DFT results

Task: estimate the DFT (PBEsol) result for the (311) surface of L12 Pt3In in Pm-3m (6.0 Å film).
Answer: surface formation energy 1.89 J m-2

Q: What does optB88-vdW give for a neutral vacant germanium site (Va$_{\mathrm{Ge}}$) (site 2 of 3) in Sn$_{4}$Ge$_{3}$Si$_{5}$ in Pm (pure-element reservoirs, 24-atom supercell) (remark: doubtful: it includes the strain energy of another functional's geometry)?
A: The formation energy E$_{f}$ is 0.93 eV.

Task: estimate the DFT (PBEsol) result for a neutral Ca-on-Bi antisite in Ca2GaBi4 in I4/mmm (28-atom cell).
Answer: density of electronic states g(E) within roughly 0.4 eV on either side of the Fermi level 0.408 states/eV per atom

Q: What does HSE06 hybrid DFT give for Ti substituting for Zr in ZrNiGe2 in P4/nmm (1 in 8)?
A: The density of electronic states g(E) within roughly 0.4 eV on either side of the Fermi level is 0.461 states/eV per atom.

Q: What does HSE06 hybrid DFT give for a neutral vacant nickel site (Va$_{\mathrm{Ni}}$) in Ni$_{2}$SrSi$_{2}$N in I4/mmm (30 atoms per supercell)?
A: The density of electronic states g(E) within roughly 0.4 eV on either side of the Fermi level is 0.236 states/eV per atom.

Q: What does r2SCAN meta-GGA give for the (110) surface of HfZrGa2 in I41md (4.1 Å film) (remark: doubtful)?
A: The electron affinity (EA) is 4.49 eV.

Q: What does r2SCAN meta-GGA give for the (010) surface of TlHgCl3 in Pnma (8.6 Å film)?
A: The electron affinity (EA) is 3.69 eV.

Q: What does DFT (PBEsol) give for a neutral vacant sulfur site (Va$_{\mathrm{S}}$) (site 1 of 5) in Zn$_{3}$Cd$_{4}$S$_{5}$Te$_{2}$ in R3m (pure-element reservoirs, 42-atom supercell)?
A: The formation energy E$_{f}$ is 2.47 eV.

Task: estimate the DFT-LDA result for a neutral vacant scandium site (Va$_{\mathrm{Sc}}$) (12-fold site) in Sc$_{5}$NCl$_{8}$ in C2/m (28 atoms per supercell) (remark: doubtful).
Answer: net μ$_{spin}$ per cell 0.001 μB and maximum local spin moment 0.000 μB

Task: estimate the DFT (PBEsol) result for W substituting for La in rhombohedral LaAlO3 in R-3c (1 in 8).
Answer: substitution energy 9.34 eV

Q: What does DFT (PBEsol) give for rhenium incorporated on the bismuth sublattice (Re$_{\mathrm{Bi}}$) in trirutile-type Bi$_{2}$MgO$_{6}$ (1 out of 8) (remark: doubtful)?
A: The net μ$_{spin}$ per cell is 0.222 μB and the maximum local spin moment is 0.063 μB.

Q: What does GAM give for the (11-20) surface of CdCN2 in R-3m (5.3 Å film) (remark: doubtful: it includes the strain energy of another functional's geometry)?
A: The surface formation energy is 0.46 J m-2.

Q: What does DFT-LDA give for the (11-20) face of Zn$_{2}$MgN$_{2}$ in P-3m1 (film 9.9 angstroms in thickness)?
A: The calculated smallest valence-to-conduction band gap at the same k-point is 0.463 eV.

Q: What does r2SCAN meta-GGA give for RuMnCaSi$_{2}$ in I-4m2?
A: The enthalpy of formation is -0.64 eV per atom.

Task: estimate the HISS result for the (110) face of PdV in Pnma (film 3.9 angstroms in thickness) (remark: doubtful: it includes the strain energy of another functional's geometry).
Answer: surface formation energy 1.71 J m-2

Q: What does r2SCAN meta-GGA give for a neutral vacant gold site (Va$_{\mathrm{Au}}$) (site 2 of 2) in InAu$_{6}$Mg in P-6m2 (24 atoms per supercell) (remark: doubtful)?
A: The density of electronic states g(E) within roughly 0.4 eV on either side of the Fermi level is 0.331 states/eV per atom.

Q: What does r2SCAN meta-GGA give for a neutral vacant palladium site (Va$_{\mathrm{Pd}}$) (site 2 of 5) in Sn$_{3}$AuPd$_{12}$ in P4/mmm (pure-element reservoirs, 32-atom supercell)?
A: The formation energy E$_{f}$ is 1.20 eV.

Task: estimate the rev-vdW-DF2 result for Ba4Mg3ZnGe4 in Imm2.
Answer: calculated energy gap 0.00 eV

Q: What does HISS give for the (110) face of MoO$_{2}$ in Fm-3m (film 8.7 angstroms in thickness)?
A: The magnetic moment per atom is 0.67 μ_B/atom.

Q: What does BEEF-vdW give for L12 Pd$_{3}$Fe?
A: The density of electronic states g(E) within roughly 0.4 eV on either side of the Fermi level is 1.009 states/eV per atom, the near-E$_{F}$ spin polarization is -57.20 % and the maximum local spin moment is 3.211 μB.
In experiments on it, the ordered moment is 2.73 μB (AuCu3 type, for Fe, literature value, atomic order possibly incomplete).

Task: estimate the optB88-vdW result for the (010) face of ordered Sn$_{0.5}$Ge$_{0.25}$Si$_{0.25}$ in Ama2 (12.1 Å thick hydrogen-passivated film).
Answer: ionization energy 4.51 eV

Q: What does HSE06 hybrid DFT give for Sn6GaGe8C3 in Cm (close pair)?
A: The density of electronic states g(E) within roughly 0.4 eV on either side of the Fermi level is 0.096 states/eV per atom.

Task: estimate the GAM result for manganese incorporated on the vanadium sublattice (Mn$_{\mathrm{V}}$) in A15 CoV$_{3}$ (1 out of 24).
Answer: density of electronic states g(E) within roughly 0.4 eV on either side of the Fermi level 1.113 states/eV per atom, near-E$_{F}$ spin polarization 3.98 %, net μ$_{spin}$ per cell 2.698 μB and maximum local spin moment 2.438 μB

Task: estimate the r2SCAN meta-GGA result for Ba6As4BiSb in P31m.
Answer: theoretical density 5.130 g/cc, mean nearest-neighbor separation 3.050 Å, cell length a 9.005 Å, c 6.704 Å, average nearest-neighbor distance for bismuth atoms 2.907 Å and average nearest-neighbor distance for antimony atoms 2.907 Å